Calculated properties

Sc2InAlN4 (P2/m), +1.5% uniaxial strain along [001] by PBE => energy relative to the unstrained cell 2.493 meV/atom, uniaxial stress, positive in tension 4.831 GPa
monoclinic GaCo<sub>2</sub>CuO<sub>4</sub> (C2/m, No. 12), ε<sub>biax</sub> = +0.8% in the (100) plane by PET-MAD-S 1.6 (machine-learned potential) => energy relative to the unstrained cell 1.492 meV/atom, mean in-plane stress, positive in tension 2.886 GPa
tetragonal PbNaKN<sub>2</sub> (P-4m2, No. 115), +0.75% [110] uniaxial strain by PBE => energy relative to the unstrained cell 0.269 meV/atom, uniaxial stress, positive in tension 0.703 GPa
rhombohedral AlIn<sub>3</sub>O<sub>6</sub> (R3, No. 146), under +1.5% shear between [11-20] and [0001] by PBE => energy relative to the unstrained cell 0.554 meV/atom, shear stress 0.987 GPa
tetragonal WGe<sub>2</sub> (I4/mmm, No. 139), -1.5% [001] uniaxial strain by MACE-MPA-0 (machine-learned potential) => energy relative to the unstrained cell 3.543 meV/atom, uniaxial stress, positive in tension -4.985 GPa
monoclinic SbFeO<sub>2</sub>F<sub>2</sub> (C2/c, No. 15), ε<sub>biax</sub> = +1% in the (100) plane by SevenNet-0 (machine-learned potential) => energy relative to the unstrained cell 0.940 meV/atom, mean in-plane stress, positive in tension 1.078 GPa
Al3As2Sb (Imm2), -2% biaxial strain in the (001) plane by PBEsol => energy relative to the unstrained cell 6.352 meV/atom, mean in-plane stress, positive in tension -2.062 GPa
trigonal ZnCdMg<sub>2</sub>O<sub>4</sub> (P3m1, No. 156), under +6.75% shear between [1-100] and [0001] by MACE-MPA-0 (machine-learned potential) => energy relative to the unstrained cell 5.737 meV/atom, shear stress 2.093 GPa
orthorhombic AgW<sub>6</sub> (Fmmm, No. 69), ε<sub>biax</sub> = -0.8% in the (100) plane by PET-OMAD-S (machine-learned potential) => energy relative to the unstrained cell 2.084 meV/atom, mean in-plane stress, positive in tension -2.700 GPa
monoclinic NaRbH<sub>2</sub>O<sub>2</sub> (Pm, No. 6), ε<sub>biax</sub> = +1% in the (001) plane by PBE => energy relative to the unstrained cell 0.408 meV/atom, mean in-plane stress, positive in tension 0.373 GPa
rhombohedral YRbS<sub>2</sub> (R-3m, No. 166), +2% biaxial (11-20) strain at constant perpendicular cell length by PBE => energy relative to the unstrained cell 6.467 meV/atom, mean in-plane stress, positive in tension 1.858 GPa
tetragonal Ni<sub>2</sub>PtCo<sub>9</sub> (P4/mmm, No. 123), ε<sub>biax</sub> = +1.5% in the (001) plane by PET-OMat-S (machine-learned potential) => energy relative to the unstrained cell 3.398 meV/atom, mean in-plane stress, positive in tension 3.107 GPa